First-principles data

At the ωB97M-V/SMD//B3LYP-D4 level, the second intermediate in the aqueous cleavage of the Ge-O bond of Ge(OH)3-OGe(OH)3 (a cluster model of GeO2) by oxalic acid (3 further explicit waters, etchant at 1 mol/L, associative path; at this point: adduct) shows a Wiberg bond order between the central Ge and the leaving O of 0.71, a charge of the central Ge in Knizia's intrinsic atomic orbital scheme of 1.74 e and a net atomic charge of the leaving O from IAO population analysis of -0.94 e. At the r2SCAN-D4/SMD//B3LYP-D4 level, F⁻-induced cleavage of the Si-C bond of SiF3-CF3 in water (cluster model of an as-deposited or plasma-treated low-k film) (3 additional explicit H₂O, etchant at 1 mol L⁻¹, associative reaction path) (remark: this method missed its lab check) shows a relative Gibbs energy of intermediate 1 (adduct, 25 °C, separated reactants = 0) of -84.2 kJ/mol, a G(TS2) − ΣG(isolated reactants) for the Si–O bond-forming step at 25 °C of -72.0 kJ/mol, a Gibbs free energy of the second intermediate (adduct) relative to the separated reactants at 25 °C of -99.8 kJ/mol, a G_rel(TS3) referenced to separated reactants, Si-C bond cleavage plus H transfer, 25 °C of 13.8 kJ/mol and a ΔG(separated reactants → product complex) at 25 °C of -179.4 kJ/mol. According to DD-r2SCAN, a pair made of germanium at the silicon position and a silicon vacancy (Ge_Si–V_Si) in 4H-SiC (hexagonal–hexagonal Si site pair, spin magnetic moment 3 μB at charge -1 and 2 μB at charge -2, in a higher-lying local minimum at charge -2) (remark: the spin is unsure; the pair isn't bound at some charges; such barriers missed their lab check, and real ones can be far lower) has a ΔE_b for e⁻ capture (Marcus), initial charge state -1 of 0.14 eV. At the LAK on r2SCAN geometries level, an In atom (neighbours O at 2.14, 2.14, 2.17, 2.22, 2.24 and 2.32 Å; nearest metal Zn at 3.09 Å; 4.32 Å from the defect) at an O vacancy holding one H (charge 0; as H on metal; the missing O was bonded to 3 In; nearest metals In at 2.3 Å, In at 2.3 Å, In at 3.0 Å, Zn at 3.2 Å and Ga at 3.2 Å) in low-density non-crystalline InGaZnO4 (mass density 4.75 g/cm³) (remark: a learned potential made the glass; this form is never the stable one in HSE06) shows a s-orbital spin population in the atom's PAW sphere of 0.001 electrons, an on-site p spin magnetisation within the PAW radius of 0.000 electrons and an atomic d spin population ρ_d within the PAW radius of 0.000 electrons. According to B2GP-PLYP-D3(BJ)//ωB97X-D3(BJ), the gas-phase dissociative electron attachment e⁻ + Sb(NEtMe)2(OH) → Sb(NEtMe)(OH) + NEtMe⁻ (remark: not checked against measurements) has a 0 K thermochemical threshold energy of 1.86 eV. According to DFT-r2SCAN, osmium at the tin position (Os_Sn) in rutile SnO2 (N↑ − N↓ equivalent to 1 μB at q = +3 and 0 μB at q = +2) (remark: one charge would lose its carrier to a band; such values missed their lab check) has an E(q = +3, R_eq of q = +2) − E(q = +3, R_eq of q = +3) of 0.58 eV, a Huang-Rhys parameter for charge state +3, from the relaxed geometry of charge state +2 of 14, an effective phonon energy at charge +3, +3/+2 configuration coordinate of 29 meV, an E(q = +2, R_eq of q = +3) − E(q = +2, R_eq of q = +2) of 0.65 eV, a Huang-Rhys parameter for charge state +2, from the relaxed geometry of charge state +3 of 15 and an effective phonon energy at charge +2, +3/+2 configuration coordinate of 31 meV. According to r2SCAN+rVV10, wurtzite-type AlN with magnesium substituted on 8.33% and zirconium on 8.33% of the cation sites (-2% biaxially strained (0001) film, disorder represented by a single Al40Mg4Zr4N48 SQS, concerted polarization flip through the flat-layered hexagonal structure) (remark: this method missed its lab check; real films switch at far lower fields) has an ideal coercive field from the steepest point of the switching energy profile, forward of 38.2 MV/cm and a theoretical intrinsic coercivity from the steepest slope of the polarization-reversal path, backward of 37.8 MV/cm. At the r2SCAN ΔSCF level, a Zn atom (neighbours O at 1.84, 1.91 and 1.92 Å; nearest metal Zn at 2.98 Å; 2.73 Å from the defect) at interstitial H (charge +1; as a hydroxyl; nearest metals Zn at 2.4 Å, In at 2.5 Å, Zn at 2.5 Å, In at 2.6 Å and Zn at 2.7 Å) in amorphous In-Ga-Zn oxide (In:Ga:Zn = 1:1:4) (remark: not checked against measurements; a learned potential made the glass; includes a lasting rearrangement of the glass; without the cell's charged background, about 0.2 eV higher per unit of positive charge) shows a zinc 2p core-level binding energy minus its mean value in the film without defects of 0.37 eV. At the PBEsol on r2SCAN+rVV10 geometries level, FE PbZr0.5Ti0.5O3 (tetragonal, P4mm, (001) orientation) between the Co-terminated faces of two CoAl(001) electrodes shorted together (16 cation planes thick, ending in (Zr,Ti)O2 below and PbO above, ordered alloy, CsCl-type CoAl strained to fit the film, abrupt single-domain model) (remark: not checked against measurements; sensitive to spin; a band edge is near the Fermi level in r2SCAN+rVV10, so carriers may spill into the film; such voltages were far off in lab checks, mostly with the wrong sign) shows a built-in bias from the top-minus-bottom electron barrier difference at zero electric displacement of 0.23 V. According to TASK, W_Ga point defect close to the interface of amorphous Al2O3 on amorphous InGaZnO4 (a-InGaZnO4 side, 0.6 Å from interface 2, site with 5 O nearest neighbors) (remark: one site in one model; the glass itself may hold the carrier; not converged with the cell's size; an unsure charge correction) has a trap energy E_T − E_V for the +3/+2 transition, with respect to the a-InGaZnO4 valence band of 1.99 eV. According to r2SCAN molecular dynamics, the recoil ejection of O from the surface of O/TiN(100) at a coverage of 11.2 atoms/nm² on the initially bare surface (O knocked outward at 0° to the surface normal, no atom higher, 2 O-Ti bonds to the substrate, 0.71 nm² supercell at 0 K) (remark: not checked against measurements) has a critical recoil energy of 9.78 eV and a threshold recoil energy as a multiple of the removal energy without relaxation of 1.14. According to PBEsol + non-self-consistent spin-orbit coupling on rescaled r2SCAN geometries, a free-standing 0.32 nm thick (11-20) film of Pd2Si (P-62m) (5 atomic layers, unlike faces with the top one Pd-terminated and cut 0.44 Å above the next Pd layer, 300 K, current along [0001]) (remark: not checked against measurements) has a ballistic conductance per unit width at E − E_F = +0.1 eV of 1.59 G₀/nm. According to DFT-HSE06, Au on Mg's site in MgO (Fm-3m) (net spin 0 μB at charge +3 and 1 μB at charge +2) has a configuration coordinate displacement ΔQ for the +3/+2 transition of 1.54 amu^½ Å and a largest atom displacement on changing charge state, +3/+2 of 0.22 Å. According to r2SCAN+rVV10 on r2SCAN geometries, an added Ni atom in a-Y2Si2O7 (charge state +2, E_F at midgap, averaged over the lowest-energy site of each cell) (remark: not checked against measurements; a learned potential made the glass) has a solution energy with bulk nickel as the reference state of 1.36 eV and an incorporation energy relative to an isolated Ni atom of -3.49 eV. At the r2SCAN with semicore states level, an In atom (bonded to 5 O at 2.07 to 2.23 Å) (the higher in coupling of 2 such) in amorphous InZnO_x (In/Zn = 2/1) (no defects, quench #5) (remark: such values missed their lab check, which had only other elements; a learned potential made the glass) shows an indium-115 quadrupolar coupling C_Q of -233 MHz. According to rev-vdW-DF2, splitting of SiH4* into SiH3* and H* on Si-terminated RhSi(011) in the MnP structure type, indexed with b < a < c, precovered by 12.6 Si per square nanometre (slab cell with a surface area of 1.58 nm²) (remark: not checked against measurements; the search may have missed a lower arrangement of the layer) has a reaction energy for separately adsorbed reactants and products of -0.74 eV. According to DFT-r2SCAN, Al-terminated θ-CuAl2(001)/Ta-terminated TaN(0001) (WC type) coincidence interface with Ru on the Cu site (minimum-energy site, areal solute density 1/1.08 nm⁻², commensurate 3:15 surface cells, θ = 15°, ε(TaN) = 0.1%, -3.7%) (remark: an idealized interface, with no sites tried inside the TaN) has a closest Ru-Al separation at the solute atom of 2.46 Å, a closest Ru-Cu separation at the solute atom of 2.65 Å, an atoms-in-molecules (AIM) charge of the Ru solute atom of -3.23 e and a ruthenium solute atomic volume from Voronoi analysis of 13.4 Å^3. At the DFT-HSE06 level, a pair made of an oxygen vacancy and an oxygen vacancy (V_O–V_O) in θ-Al2O3 (C2/m) (charge -1, spin 1/2, on the O site with 3 Al at a mean 1.83 Å and the O site with 3 Al at a mean 1.79 Å, about C1 symmetry, nucleus: Al with 6 O at 1.84 to 2.04 Å, 5.28 Å from the atom with the most spin) (remark: the isotropic part lacks core polarization) shows a smallest-magnitude principal value of the ²⁷Al hyperfine tensor of 42.4 MHz, an intermediate-magnitude principal component of A(²⁷Al) of 43.1 MHz and a principal ²⁷Al hyperfine coupling of largest magnitude of 44.4 MHz. At the PBEsol on HSE06 geometries level, a pair made of germanium at the aluminum position and oxygen at the nitrogen position (Ge_Al–O_N) in AlN (charge -1, spin 1/2, about C1 symmetry, nucleus: Al with 4 N at 1.85 to 1.90 Å, 3.14 Å from the atom with the most spin) (remark: this charge is never the stable one; the isotropic part lacks core polarization) shows an a_iso(²⁷Al) of 19.4 MHz and a ²⁷Al anisotropic hyperfine constant b (A∥ = a + 2b) of 0.82 MHz. At the PBEsol ΔSCF on HSE06 geometries level, a Hf atom (bonded to 6 O at 1.92 to 2.58 Å; 2.2 Å from the defect's centre; 4.7 Å into the amorphous HfO2 from the other interface) at an O vacancy (charge +2; 5.5 Å into the amorphous HfO2 from the interface) in a stack of all-amorphous HfO2-on-SiO2 stack (remark: atoms' shifts narrowly missed their lab check; one small model of the interface; the frozen core made Hf's shifts 21% too large in test molecules) shows a change in the same atom's Hf 4f binding energy on introducing the defect of 0.56 eV, an initial-state term of ΔE_B(Hf 4f) relative to the same atom in the defect-free model of 0.58 eV and a contribution of final-state screening to the hafnium 4f XPS shift compared with the same atom without the defect of -0.02 eV. According to DFT-PBEsol, the Sb_2 cluster on a 1T-HfS2 monolayer (without surface reaction) (remark: the same calculation in r2SCAN+rVV10 missed its lab check) has a relative energy of the upright or heaped isomer with respect to the flat-lying isomer of 0.12 eV. At the DD-PBE0 on HSE06 geometries level, a pair made of zirconium at the lanthanum position and an oxygen vacancy (Zr_La–V_O) in hexagonal La2O3 (charge +2, spin 1/2, on the O site with 4 La at a mean 2.39 Å, about C3v symmetry, nucleus: La with 7 O at 2.35 to 2.93 Å, 3.82 Å from the atom with the most spin, mean of 6 alike) shows a Voronoi spin population of the atom of 0.002 electrons. At the LAK ΔSCF on r2SCAN geometries level, an In atom (with a share of the trapped electrons; neighbours O at 2.17, 2.19, 2.26, 2.29 and 2.35 Å; nearest metal In at 2.95 Å; 2.68 Å from the defect) at interstitial H (charge -1; as a hydroxyl; nearest metals Ga at 2.4 Å, Ga at 2.5 Å, Zn at 2.5 Å, In at 2.7 Å and In at 2.7 Å) in amorphous In-Ga-Zn oxide (In:Ga:Zn = 3:2:1) (remark: not checked against measurements; a learned potential made the glass; it may ionize in a larger cell; metals trap two of the electrons, and in HSE06 such forms are almost never as stable as charge +1; without the cell's charged background, about 0.2 eV higher per unit of positive charge) shows an indium 3d core-level binding energy minus its mean value in the film without defects of -0.41 eV. According to DFT-r2SCAN, rhenium at the hafnium position (Re_Hf) in baddeleyite-type HfO2 (charge +3, atom: Hf with 7 O at 2.03 to 2.29 Å, 4.0 Å from the defect) has a ground-state q_Bader(Hf) of 2.67 e and a shift in the QTAIM atomic charge of Hf from its value in the defect-free crystal of 0.02 e.